Calculated properties

Calculations on tetragonal Ir2YbBaN2 (space group P-4m2) with r²SCAN yield a N(EF) with SOC of 0.97 per eV per atom.
Calculations on cubic LaCa3As3 (space group P2_13) with r2SCAN+rVV10 yield a shortest Ca–As distance of 2.94 Å and a shortest La–As distance of 2.97 Å.
With r2SCAN+rVV10, we obtain for trigonal Y3SbSe2 (space group P-3m1) an absorptive part of the interband relative permittivity at 0.5 eV of 52, an absorptive part of the interband relative permittivity at 0.75 eV of 15, an absorptive part of the interband relative permittivity at 1 eV of 6.5, an absorptive part of the interband relative permittivity at 1.25 eV of 4.3, an absorptive part of the interband relative permittivity at 1.5 eV of 3.6 and an absorptive part of the interband relative permittivity at 2 eV of 4.9.
Calculations on triclinic AlCoCa2O5 (space group P1) with r2SCAN+U yield a magnetic moment of 0.3 Bohr magnetons per atom.
With r²SCAN, we obtain for ZrTa3Co2 (space group Fmm2) a spectral width of the indefinite-permittivity range of 0.00 eV and an absorptive part ε2 of the interband dielectric function averaged from 800 to 2500 nm of 59.
Calculations on the 57Fe Mössbauer effect in orthorhombic FeB4 (iron tetraboride) (space group Immm) with r²SCAN yield a δIS (Fe, rel. to α-Fe) of 0.06 mm/s, a ΔEQ(Fe) of -0.96 mm/s, an electric field gradient Vzz at Fe of -5.72 ×10²¹ V/m² and an EFG asymmetry parameter η at the Fe site of 0.28.
With r²SCAN, we obtain for orthorhombic RhCe (space group Cmcm) a calculated density of 9.32 g/cm^3.
Calculations on tetragonal Zn2Ag2Sr (space group I4/mmm) with r²SCAN yield a worst-axis resistivity scaling figure of merit ρ0 × λ of 17.6 ×10⁻¹⁶ Ω m².
Calculations on orthorhombic GaPt14Pd (space group Amm2) with r²SCAN yield a Pd 4d contribution to N(EF) in states per eV per Pd atom of 1.36, a Pt 5d contribution to N(EF) in states per eV per Pt atom of 1.55, a Ga 4s contribution to N(EF) in states per eV per Ga atom of 0.11 and a Ga 4p contribution to N(EF) in states per eV per Ga atom of 0.15.
With r²SCAN, we obtain for tetragonal CoFeZrGe2 (space group I-4m2) a magnitude of CQ(Ge) of 25.1 MHz and a highest nuclear quadrupole resonance frequency of germanium of 4.17 MHz.
With r2SCAN+rVV10, we obtain for Sr4SbAs (space group P4/mmm) a 11 component of the elastic stiffness tensor in Voigt notation of 56.8 GPa, a 12 component of the elastic stiffness tensor in Voigt notation of 30.3 GPa, a 13 component of the elastic stiffness tensor in Voigt notation of 13.5 GPa, a 33 component of the elastic stiffness tensor in Voigt notation of 74.3 GPa, a 44 component of the elastic stiffness tensor in Voigt notation of 13.1 GPa and a 66 component of the elastic stiffness tensor in Voigt notation of 30.9 GPa.
With r²SCAN, we obtain for trigonal Ga2Zn2ScSr (space group P-3m1) a worst-axis resistivity scaling figure of merit ρ0 × λ of 28.8 ×10⁻¹⁶ Ω m².
Calculations on LiTl2PaS4 (space group P2/m) with r2SCAN+rVV10 yield a bandgap pressure coefficient αP of -34.6 meV/GPa, a calculated hydrostatic deformation potential of the gap (dE_g/dlnV) of 1.43 eV, a calculated direct band gap deformation potential ∂Eg,dir/∂ln V of 0.88 eV and an incompressibility K of 41.4 GPa.
With r²SCAN, we obtain for cubic AlIrCoZr (space group F-43m) a mean atoms-in-molecules (AIM) basin volume for Zr of 12.1 Å³, a mean atoms-in-molecules (AIM) basin volume for Co of 14.8 Å³, a mean atoms-in-molecules (AIM) basin volume for Ir of 26.5 Å³ and a mean atoms-in-molecules (AIM) basin volume for Al of 7.1 Å³.
With r2SCAN+rVV10, we obtain for monoclinic Bi2In3La (space group C2/c) a spectral width of the indefinite-permittivity range of 0.00 eV and an absorptive part ε2 of the interband dielectric function averaged from 800 to 2500 nm of 67.
Calculations on trigonal MnAgIO6 (space group P312) with r²SCAN yield a calculated energy gap of 0.8 eV.